Computed values

Calculations on KBa2Os3O12 (R-3m) with r²SCAN yield a 5d-projected local density of states at the Fermi level per eV per barium atom of 0.034, a 5d-projected local density of states at the Fermi level per eV per osmium atom of 0.34 and a 2p-projected local density of states at the Fermi level per eV per oxygen atom of 0.058. With r2SCAN+rVV10, we obtain for C9H21ClF3N3Si (R3c) a formation energy of -0.54 eV atom⁻¹. With r2SCAN+rVV10, we obtain for AgAuTe (C2/m) an elastic stiffness constant C44 of 27.6 GPa, an elastic stiffness constant C55 of 20.9 GPa, an elastic stiffness constant C66 of 9.7 GPa, an elastic stiffness constant C15 of -10.0 GPa, an elastic stiffness constant C25 of -12.8 GPa and an elastic stiffness constant C35 of -4.6 GPa. Calculations on PdS2O6F2 (palladium(II) fluorosulfate) (P-3) with r2SCAN+rVV10 yield an elastic stiffness constant C15 of 1.6 GPa. Calculations on Sc5Co2Pt (I4/mcm) with r²SCAN yield a Curie temperature of 39 K, a magnetic ordering temperature in the mean-field approximation of 165 K, a paramagnetic Curie–Weiss temperature of 165 K and a total magnon bandwidth W_mag of 223 meV. Calculations on Gd2Te4O11 (C2/c) with r²SCAN yield an electron density-of-states effective mass of 4.0 m₀, an electron effective density of states (Nc) at 300 K of 2e+20 per cm³, an energy separation to the next conduction band of the same spin of 0.00 eV, an effective mass (holes) of 2.3 m₀, an effective hole mass for density of states calculations of 2.5 m₀ and an effective density of states for holes at T = 300 K of 1e+20 per cm³. With r²SCAN, we obtain for Ca4In3 (R-3) a bulk elastic modulus of 35 GPa. Calculations on MgAl2 (Fd-3m) with r²SCAN yield an aluminum 3p occupation number per atom of 2.5 and a centroid of the occupied Al 3p PDOS (E_F = 0) of -3.79 eV. With r²SCAN, we obtain for URuSn (P-62m) a bulk elastic modulus of 134 GPa. Calculations on Sr3CeFe2O9 (P-3m1) with r2SCAN+U yield a volume magnetization μ_0M of 0.47 T and a Fermi-level spin polarization of 100 %. Calculations on Ti12ZnSn3 (Pmmm) with r²SCAN yield a volume per atom of 17.6 Å3/atom. With r2SCAN+rVV10, we obtain for Cs3HoSb2 (Ibam) an electron density-of-states effective mass of 0.49 m₀, an electron effective density of states (Nc) at 300 K of 8.6e+18 per cm³, an energy offset of the second conduction band from the first of 0.27 eV, an effective mass (holes) of 0.73 m₀, an effective hole mass for density of states calculations of 1.1 m₀ and an effective density of states for holes at T = 300 K of 2.9e+19 per cm³.